Computed values

## alpha-quartz GeO2 [P3121], P on Ge's site, charge +1, C2 symmetry, local vibrational mode: the 3rd highest of 9
HSE06 at r2SCAN's lattice results
remark: its lab check passed, but had no case like this
harmonic frequency: 1100 cm^-1

## hydroxylated (101) face of α-cristobalite SiO2 with 4.9 OH nm⁻² present as single silanols, band of the O-H stretch of hydrogen-bonded OH bonded to Si (one mode per cell) at the reacting site after the step O-Hf(C5H5)(NMe2)(OH)* + H2O → O-Hf(C5H5)(OH)2* + HNMe2 (earlier: HfCp(NMe2)3 binds at O-H and loses NMe2 as HNMe2, then H2O replaces the grafted group's NMe2 with OH, releasing HNMe2), supercell cross-section 1.6 nm²
rev-vdW-DF2 results
remark: such values missed their lab check in r2SCAN+rVV10; the product may have lower forms
harmonic vibrational frequency: 3226 cm^-1

## β-Si3N4(0001) with 6.0 NH2 and 6.0 NH per nm², band of the C-C stretch of CH2 bonded to C and Ru (mixed with the C-C stretch of CH3 bonded to C; the lower in wavenumber of 2 such; one mode per cell) at the reacting site after the step Ru(dmbd)(CO)3 → Ru(dmbd)(CO)2* + CO (dmbd = 2,3-dimethylbutadiene), 1.5 nm² cell
PBEsol results
remark: such values missed their lab check in r2SCAN+rVV10; the product may have lower forms
harmonic vibrational frequency: 1261 cm^-1

## amorphous InGaZnO4 with a surface OH density of 6.9 nm⁻², band of the Si-N stretch of NH bonded to C and Si (mixed with the rock of SiH2 bonded to N and O; one mode per cell) at the reacting site before the step O-SiH2(NHtBu)* + H2O → O-SiH2(OH)* + tBuNH2 (earlier: SiH2(NHtBu)2 binds at O-H and loses NHtBu as tBuNH2), supercell cross-section 1.2 nm²
PBEsol results
remark: such values missed their lab check in r2SCAN+rVV10; one small patch, and a learned potential made the glass
harmonic vibrational frequency: 590 cm^-1

## bare Rh(111), band of the in-plane vibration of H bonded to three Rh (the lower in wavenumber of 2 such; one mode per cell) at the reacting site after the step H2O → OH* + H* (H2O dissociates at a bond to H), 1.0 nm² cell
PBEsol results
remark: such values missed their lab check in r2SCAN+rVV10; the product may have lower forms
harmonic vibrational frequency: 780 cm^-1

## OH-covered monoclinic HfO2(-111) (2.3 terminal OH nm⁻², 2.3 bridging OH nm⁻²), band of the symmetric Ru-C stretch of CH bonded to two C and Ru (mixed with the bend of OH bonded to Hf and Ru; one mode per cell) at the reacting site after the step O-H* + Ru(EtCp)(dmpd) → O-Ru(EtCp)* + Hdmpd (dmpd = 2,4-dimethylpentadienyl), supercell cross-section 1.3 nm²
PBEsol results
remark: such values missed their lab check in r2SCAN+rVV10; the product may have lower forms
harmonic vibrational frequency: 374 cm^-1

## α-gallium nitride, Si–vacancy defect pair (SiGa–VGa), charge -1, C1 symmetry, local vibrational mode: the 2nd highest of 6 found about its light atoms, mostly of atoms other than the defect's Si
HSE06 at r2SCAN's lattice results
remark: the defect has a further local mode, which wasn't calculated; may lie within the host's longitudinal optical band
harmonic frequency: 767 cm^-1

## TiN(111) with a full layer of O where the next N would be and H on 1/3 of those O, band of the symmetric Ti-O stretch of O bonded to three Ti (the lower in wavenumber of 2 such; 7 modes per cell), supercell cross-section 0.9 nm²
PBEsol results
remark: such values missed their lab check in r2SCAN+rVV10; an idealized termination
harmonic freq. (intensity-weighted avg.): 526 cm^-1

## 4H-silicon carbide, Mg–vacancy defect pair (MgSi–VC), 4H polytype, charge -2, Cs symmetry, local vibrational mode: the 3rd highest of 3, mostly of atoms other than the defect's Mg, in a phonon gap
r2SCAN results
remark: its lab check passed, but had no case like this
harmonic frequency: 675 cm^-1
harmonic frequency with ²⁶Mg replacing ²⁴Mg at the defect's Mg site: 674 cm^-1
ω_harm (one ¹²C → ¹³C, 2.16 Å from defect Mg): 664 cm^-1

## hydroxylated α-Al2O3(0001) with a bridging OH density of 15.3 nm⁻², band of the bend of CH bonded to two C (the 6th highest in wavenumber of 9 such; one mode per cell) at the reacting site after the step O-H* + SiPh(OMe)3 → O-SiPh(OMe)2* + MeOH, supercell cross-section 1.4 nm²
rev-vdW-DF2 results
remark: such values missed their lab check in r2SCAN+rVV10; the product may have lower forms
harmonic vibrational frequency: 903 cm^-1

## Si0.5Ge0.5(100)-(2×1) with the single dangling bond of every dimer atom passivated by H, band of the bend of GeH bonded to Ge and two Si (2 modes per cell) at the reacting site after the step Si-H* + Hf(NEtMe)4 → Si-Hf(NEtMe)3* + HNEtMe, supercell cross-section 1.2 nm²
PBEsol results
remark: one random arrangement of the alloy; the product may have lower forms
harmonic freq. (intensity-weighted avg.): 538 cm^-1

## OH–Si(111) with one OH on every atop site, band of the torsion of OH bonded to Si (mixed with the motion of the slab's own bonds; 5 modes per cell) at the reacting site before the step O-H* + HfCl4 → O-HfCl3* + HCl, supercell cross-section 1.2 nm²
PBEsol results
remark: an idealized termination; less sure, as it couples to atoms that were held
harmonic freq. (intensity-weighted avg.): 315 cm^-1